Calculated properties

1. monoclinic Cd3Al3Sb3SO2 (space group Cm): PBEsol min. optical phonon freq. at Γ (imag. as negative) 46.90 cm⁻¹
2. K2CaCl4 (space group C2/m), -1% biaxial strain in the (010) plane: r2SCAN min. optical phonon freq. at Γ (imag. as negative) 67.98 cm⁻¹, average ε∞ 2.489, mean long-wavelength refractive index 1.578